Crystal	Symmetry	Case	Functional	Incompressibility [GPa]
tetragonal KLi2BAs2	I4/mmm	-	DFT (r2SCAN)	28
hexagonal Re2RuB2	P63/mmc	no spin	DFT (r2SCAN)	357
orthorhombic Sc2ZrNi4Si4	Immm	-	DFT-PBE	151
orthorhombic Na2AuSb	Cmcm	-	r2SCAN+rVV10	30
monoclinic Ni2CdB	C2/m	-	DFT (r2SCAN)	159
TiP-type HfAs	-	-	DFT (r2SCAN)	135
MgTa2S4	Pnnm	-	DFT (r2SCAN)	99
trigonal Tl2SnSb2Se6	P-3	-	r2SCAN+rVV10	32
tetragonal ScCoGa5	P4/mmm	-	DFT (r2SCAN)	105
orthorhombic NaO3	Imm2	-	r2SCAN+rVV10	32
orthorhombic OsTeSe	Pca21	-	DFT (r2SCAN)	151
trigonal LiCo(CO3)2	P-31c	no spin	DFT (r2SCAN)	92